| Formula | Symmetry | Case | Theory | Remark | Result |
|---|---|---|---|---|---|
| RbF2 | #139 | keeping the CsF2 lattice | r²SCAN | - | mean distance to the nearest neighbour 2.197 Å; mean distance from the Rb site to its 2 nearest neighbours 2.669 Å |
| TaCoRh2 | #123 | - | PBEsol+SOC | - | density of states within about 0.2 eV of the Fermi level 0.688 states/eV per atom |
| HfW2O8 | #164 | -1.6% (0001) biaxial strain | r2SCAN+D3(BJ) | - | volume 16.1 Å³/atom |
| MgMoN2 | #186 | - | MS1 | - | calculated band gap 0.36 eV |
| TiRh3 | #194 | - | PBEsol | - | energy of formation -0.62 eV/atom |
| Cs2TiSe3 | #63 | +2% (010) biaxial strain | PET-MAD-S 1.6 (machine-learned potential) | without LO-TO splitting | top optical phonon 351 cm-1 |
| In5Al2P4As3 | #160 | +1.6% (0001) biaxial strain | PBEsol | - | calculated smallest direct gap 0.434 eV |
| Na3AsSe4 | #121 | keeping the Na3SbSe4 lattice | DSH | - | calculated smallest direct gap 3.718 eV |